DFT results

monoclinic hafnium dioxide, Li$_{Hf}$ defect, charge -2, spin 1/2, about C1 symmetry, nucleus: Li with 5 O at 1.93 to 2.27 Å, part of the defect, 2.18 Å from the atom with the most spin by PBEsol on HSE06 geometries (remark: this charge is never the stable one) -> isotropic HFCC of ⁷Li -1.55 MHz, b(⁷Li) in A∥ = a + 2b 1.47 MHz, ⁷Li quadrupole coupling constant (QCC) -0.08 MHz, Voronoi spin population of the atom -0.003 electrons
one Ti atom on free-standing monolayer 1H-MoS2 with a 21.8° tilt boundary of pentagons and heptagons, with Mo-Mo bonds by HSE06+rVV10 on r2SCAN+rVV10 geometries (remark: not checked against measurements; assumes that the spin changes freely; leaving the opening costs more) -> through-sheet diffusion barrier from where the atom lands 1.11 eV
amorphous multicomponent oxide with In, Ga and Zn cations in a mole ratio of 2:1:1, O atom (bonded to 2 In and 1 Ga; 3.22 Å from the defect) at an O vacancy (charge +2; the missing O was bonded to 1 In and 2 Ga; nearest metals In at 2.0 Å, Ga at 2.6 Å, Ga at 2.7 Å, Zn at 3.1 Å and Zn at 3.3 Å) by r²SCAN (remark: such values missed their lab check; a learned potential made the glass) -> C_Q (e²qQ/h) of ¹⁷O 6.07 MHz, η (EFG) 0.12
decomposition of adsorbed Mo(NH$_{3}$)F$_{2}$ to adsorbed MoF$_{2}$ and NH$_{3}$ over the Mo/N-terminated (001) surface of β-Mo$_{2}$N by harmonic transition-state theory on r2SCAN+rVV10//rev-vdW-DF2 (remark: the same calculation in rev-vdW-DF2 missed its lab check on barriers; the program warned about an electronic state) -> lg(k$_{rev}$/s⁻¹) at 300 °C, site-normalised, unit coverages 6.8
aluminium nitride, Mo$_{Al}$ defect by HSE06 -> maximum stable charge state, q$_{max}$ 3 e, minimum stable charge q$_{min}$ -2 e
bare monoclinic ZrO2(-111), reaction Zr* + CH3COOH(g) → Zr(CH3COO)* + H* (on O) at a top Zr atom (originally bonded to 6 O), 1.33 nm² cell by r2SCAN+rVV10 (remark: not checked against measurements) -> reaction energy of the ligand's uptake -2.80 eV
acac(ads) + NH$_{3}$(ads) → Hacac(ads) + NH$_{2}$(ads) on Cu(111), Hacac: acetylacetone (enol), acac: acetylacetonate by harmonic transition-state theory on RPBE//rev-vdW-DF2 -> lg(k$_{rev}$/s⁻¹) at 300 °C, site-normalised, unit coverages 9.3
surface Si vacancy on Si-terminated RhSi(011) (MnP structure), ideal cut, lowest-energy termination by PBEsol + transition-state theory with r2SCAN vibrations (remark: the same calculation in r2SCAN missed its lab check on pure metals' adatoms) -> log10 D$_{defect}$ (cm²/s) at 300 °C, ⊥ [100] -17.1, lg(δD) for surface mass transport, δD in cm³/s, T = 100 °C, across [100], stoichiometric crystal -50.0, lg(δD) for surface mass transport, δD in cm³/s, T = 300 °C, across [100], stoichiometric crystal -35.7, lg(δD) for surface mass transport, δD in cm³/s, T = 400 °C, across [100], stoichiometric crystal -31.7
ring-C6 adsorbed on Al/Rh-terminated RhAl(110), ring-C6: a ring of bare carbon atoms by rev-vdW-DF2 -> d$_{min}$(C–Rh), adsorbate C to surface Rh 2.09 Å, d$_{min}$(C–Al), adsorbate C to surface Al 2.04 Å, longest C–C bond in the adsorbed species 1.44 Å
reaction of aqueous VO(OH)$_{3}$ with C$_{2}$H$_{2}$O$_{4}$ to form VO(C$_{2}$O$_{4}$)(OH)(H$_{2}$O)$_{2}$, ligand, in any protonation state: oxalate by ωB97M-V/C-PCM//B3LYP-D4 with no outer waters (remark: not checked against measurements, and ωB97M-V/SMD's mean absolute error on binding constants is 8.1 log units) -> base-10 logarithm of the equilibrium constant at 25 °C -1.3
4-atom Cu nucleus on a Ti(0001) substrate, unreacted with the surface by r2SCAN+rVV10 (remark: this method missed its lab check; the slab's magnetism may be an artefact) -> energy of the heaped or upright form less the flat-lying form 1.22 eV
electron-impact ion-pair formation from gas-phase Ru(C$_{4}$H$_{6}$)(CO) producing Ru(C$_{4}$H$_{6}$)⁻ and CO⁺, ligand: butadiene by ωB97M-V//ωB97X-D3(BJ) (remark: not checked against measurements) -> thermochemical threshold E$_{th}$(0 K) 16.04 eV
3C-SiC (F-43m), Zn migration by the interstitial mechanism, path: the lowest for long-range travel, charge +2 by r²SCAN (remark: not checked against measurements) -> E$_{mig}$ 1.83 eV, migration volume (positive if pressure raises the barrier) 1.2 Å³, biaxial strain sensitivity of the activation energy for migration, (001) plane, tension positive -24 meV/%, smallest signed change in migration barrier per unit tensile strain over all orientations, uniaxial stress along [110] -54 meV/%, upper limit over orientations of the slope of hopping barrier versus tensile strain, uniaxial loading along [110] 29 meV/%
TiI₄ + SiH₃ → TiI₃ + SiH₃I reaction with all species adsorbed on Si-terminated TiSi₂(111) in the C54 structure by harmonic transition-state theory on rev-vdW-DF2 (remark: this method missed its lab check on barriers) -> log10 of the forward rate constant in site⁻¹ s⁻¹ at 200 °C and unit coverages 7.3, log10 of the forward rate constant in site⁻¹ s⁻¹ at 300 °C and unit coverages 8.1, log10 of the forward rate constant in site⁻¹ s⁻¹ at 400 °C and unit coverages 8.7
gas-phase reaction Zr(MeCp)2Me(OMe) + H2O → Zr(MeCp)2Me(OH) + MeOH by ωB97M-V//PBE0-D3(BJ) (remark: not checked against measurements) -> enthalpy change of the reaction at 298 K 11.3 kJ mol⁻¹, ΔG$_{rxn}$ at 298 K and 1 bar 7 kJ mol⁻¹, ΔG$_{rxn}$ at 500 K and 1 bar 3 kJ mol⁻¹, ΔG$_{rxn}$ at 700 K and 1 bar -3 kJ mol⁻¹
hexagonal Ru (P6_3/mmc), Cl substitutional by LAK + defect scattering theory -> Δρ$_{0}$,avg/c in the dilute limit 9.72 μΩ cm per at.%